Simulation summary

| Formula | System | Functional | Remark | Result |
|---|---|---|---|---|
| the gas-phase protolysis ZrCl3F + HF → ZrCl2F2 + HCl | - | r2SCAN-D4//ωB97X-D3(BJ) | the same calculation in ωB97M-V missed its lab check on activation energies | Δ‡H at 298 K (singlet PES, referenced to separated reactants) -19.3 kJ/mol |
| gas-phase reaction Ta(CH₃)(OH)₂Cl₂ + H₂O → Ta(OH)₃Cl₂ + CH₄ | - | CCSD(T)//ωB97X-D3(BJ) | the same calculation in ωB97M-V missed its lab check on activation energies; its basis overbinds saddles with such heavy atoms, so the barrier is probably too low | Δ‡H at 298 K (singlet PES, referenced to separated reactants) 16.0 kJ/mol |
| the gas-phase protolysis GeH2(OCH3)2 + CH3OH → GeH(OCH3)3 + H2 | - | PBE0-D3(BJ)//ωB97X-D3(BJ) | the same calculation in ωB97M-V missed its lab check on activation energies | Δ‡H at 298 K (singlet PES, referenced to separated reactants) 128.6 kJ/mol |
| ligand redistribution MoH₂Cl₂(g) + BH₃(g) → MoH₃Cl(g) + BH₂Cl(g) | - | PBE0-D3(BJ)//ωB97X-D3(BJ) | not checked against measurements; the saddle lies below the separated products | ΔH‡ (298 K, triplet path, vs. separated reactants) -44.7 kJ/mol |
| protolysis of Pt(MeCp)Me3 with CH₃SH in the gas phase, yielding Pt(CH₃S)(CH₃)₃ + MeCpH | MeCpH: 1-methylcyclopentadiene | ωB97M-V//ωB97X-D3(BJ) | this method missed its lab check on activation energies; the saddle lies below the separated products; part of the path wasn't followed, so the barrier may be higher | Δ‡H at 298 K (singlet PES, referenced to separated reactants) 52.1 kJ/mol |
| gas-phase abstraction Rh(MeCp)(chd) + O → Rh(cyclo[C(CH2)CHCHCHCH])(chd) + OH | chd: 1,3-cyclohexadiene | r2SCAN-D4//ωB97X-D3(BJ) | the same calculation in ωB97M-V missed its lab check on activation energies; the saddle lies below the separated products; a far lower saddle may exist | ΔH‡ (298 K, triplet path, vs. separated reactants) -149.2 kJ/mol |
| gas-phase reaction SiI₃CH₃ + HI → SiI₄ + CH₄ | - | PBE0-D3(BJ)//ωB97X-D3(BJ) | the same calculation in ωB97M-V missed its lab check on activation energies | Δ‡H at 298 K (singlet PES, referenced to separated reactants) 192.9 kJ/mol |
| gas-phase abstraction by O from Co(acetylacetonate)2, giving Co(CH₃C(O)CHC(CH₂)O)(acetylacetonate) + OH | acac: acetylacetonate | PBE0-D3(BJ)//ωB97X-D3(BJ) | the same calculation in ωB97M-V missed its lab check on activation energies | activation enthalpy at 298 K (from separated reactants, sextet path) -4.2 kJ/mol |
| gas-phase reaction SiH₂(CH₃)₂ + H₂ → SiH₃CH₃ + CH₄ | - | PBE0-D3(BJ)//ωB97X-D3(BJ) | the same calculation in ωB97M-V missed its lab check on activation energies | Δ‡H at 298 K (singlet PES, referenced to separated reactants) 279.7 kJ/mol |
| gas-phase ligand exchange Ti(CH3)2Cp2 + Si2H6 → TiH(CH3)Cp2 + CH3SiH2SiH3 | - | PW6B95-D3(BJ)//ωB97X-D3(BJ) | not checked against measurements | Δ‡H at 298 K (singlet PES, referenced to separated reactants) 101.2 kJ/mol |
| the gas-phase protolysis SiCl(CH3)(OCH3)2 + CH3OH → SiCl(OCH3)3 + CH4 | - | r2SCAN-D4//ωB97X-D3(BJ) | the same calculation in ωB97M-V missed its lab check on activation energies | Δ‡H at 298 K (singlet PES, referenced to separated reactants) 140.6 kJ/mol |
| gas-phase reaction Mo(OH)F₅ + H₂O → Mo(OH)₂F₄ + HF | - | PW6B95-D3(BJ)//ωB97X-D3(BJ) | the same calculation in ωB97M-V missed its lab check on activation energies | Δ‡H at 298 K (singlet PES, referenced to separated reactants) 48.9 kJ/mol |
| oxidative addition Mo(CH₂CHCHCH₂)₂(g) + CH₄(g) → MoH(CH₂CHCHCH₂)₂(CH₃)(g) | - | r2SCAN-D4//ωB97X-D3(BJ) | the same calculation in ωB97M-V missed its lab check on activation energies | ΔH‡ (298 K, triplet path, vs. separated reactants) 95.0 kJ/mol |
| oxidative addition RhCl(CO)(g) + HF(g) → RhHClF(CO)(g) | - | CCSD(T)//ωB97X-D3(BJ) | the same calculation in ωB97M-V missed its lab check on activation energies; its basis overbinds saddles with such heavy atoms, so the barrier is probably too low | ΔH‡ (298 K, triplet path, vs. separated reactants) 147.0 kJ/mol |
| gas-phase exchange reaction between SiF₄ and Si(CH₃)₃N(CH₃)₂ to form SiF₃N(CH₃)₂ + SiF(CH₃)₃ | - | PW6B95-D3(BJ)//ωB97X-D3(BJ) | not checked against measurements | Δ‡H at 298 K (singlet PES, referenced to separated reactants) 52.7 kJ/mol |
| SiH(CH₃)₃ + CF₃ → Si(CH₃)₃ + CHF₃ (abstraction, gas phase) | - | r2SCAN-D4//ωB97X-D3(BJ) | the same calculation in ωB97M-V missed its lab check on activation energies | enthalpy of activation at 298 K (doublet pathway, from separated reactants) 2.8 kJ/mol |
| gas-phase reaction SnCl₂I₂ + HI → SnClI₃ + HCl | - | ωB97M-V//ωB97X-D3(BJ) | this method missed its lab check on activation energies | Δ‡H at 298 K (singlet PES, referenced to separated reactants) 79.3 kJ/mol |
| gas-phase reaction RuCl₂(CO)₃ + HI → RuClI(CO)₃ + HCl | - | PBE0-D3(BJ)//ωB97X-D3(BJ) | the same calculation in ωB97M-V missed its lab check on activation energies; the saddle lies below the separated products | Δ‡H at 298 K (singlet PES, referenced to separated reactants) -72.8 kJ/mol |
| the gas-phase protolysis SiH(CH3)3 + H2 → SiH2(CH3)2 + CH4 | - | ωB97M-V//ωB97X-D3(BJ) | this method missed its lab check on activation energies | Δ‡H at 298 K (singlet PES, referenced to separated reactants) 295.1 kJ/mol |
| gas-phase protolysis TiCp(OH)Cl2 + H2O → TiCp(OH)2Cl + HCl | - | r2SCAN-D4//ωB97X-D3(BJ) | the same calculation in ωB97M-V missed its lab check on activation energies; the saddle lies below the separated products | Δ‡H at 298 K (singlet PES, referenced to separated reactants) 19.8 kJ/mol |
| the gas-phase reaction MoOF4 + Si(OCH3)(OSiH3)3 → Mo(OSi(OSiH3)3)(CH3O)F4 | second reactant: a molecular model of a methoxy group; surface modeled: silica | PBE0-D3(BJ)//ωB97X-D3(BJ) (ωB97X-V for some structures) | not checked against measurements | Δ‡H at 298 K (singlet PES, referenced to separated reactants) 48.6 kJ/mol |
| oxidative addition RhH(CO)₃(g) + CH₃CH₂I(g) → RhH(C₂H₅)I(CO)₃(g) | - | PW6B95-D3(BJ)//ωB97X-D3(BJ) | the same calculation in ωB97M-V missed its lab check on activation energies; backside and radical paths weren't searched | Δ‡H at 298 K (singlet PES, referenced to separated reactants) 111.0 kJ/mol |
| gas-phase protolysis SiH(N(CH3)2)3 + PH3 → CH3N(CH3)SiH(PH2)N(CH3)CH3 + HN(CH3)2 | - | PBE0-D3(BJ)//ωB97X-D3(BJ) | the same calculation in ωB97M-V missed its lab check on activation energies | Δ‡H at 298 K (singlet PES, referenced to separated reactants) 124.7 kJ/mol |
| the gas-phase protolysis TaCl5 + CH3CH2OH → Ta(CH3CH2O)Cl4 + HCl | - | CCSD(T)//ωB97X-D3(BJ) | the same calculation in ωB97M-V missed its lab check on activation energies; its basis overbinds saddles with such heavy atoms, so the barrier is probably too low | Δ‡H at 298 K (singlet PES, referenced to separated reactants) -20.0 kJ/mol |